DFT results

crystal  system  functional  average length of the C–Cu bonds anchoring the molecules to the surface [Å]  average length of the N–Cu bonds anchoring the molecules to the surface [Å]  mean charge of a molecule's largest adsorbed fragment from Bader analysis [e]  supercell dipole moment change from the uninhibited surface, positive when the positive end points to the vacuum [e Å]
bare Cu(111)  inhibitor layer of pyridine (bound by pyridine → C5H4N* + ½ H2), 1.48 nm² cell, 0.7 molecules per nm²  r²SCAN+rVV10  2.08  1.96  -0.35  0.72